Computed values

Sn2GeSiO8 in Cmm2, No. 35 by PBE+D3(BJ) => theoretical max. energy gap near EF 1.319 eV, theoretical E_gap (HOMO-LUMO) 1.319 eV